Crystal; Symmetry; Case; Functional; Work function Φ [eV]
Sc2Ni6Si; C2/m; (110) surface, 8.6 Å film; BEEF-vdW; 3.9
PtSbSe(010) slab; Pmn21, #31; 20.7-Å-thick slab; BEEF-vdW; 4.5
AgZn2Ga(11-20) slab; R3m, #160; 4.4-Å-thick slab; DFT (PBEsol); 4.4
Nb8Fe(001) slab; Fmmm, #69; 20.5-Å-thick slab; hybrid DFT (HSE06); 4.7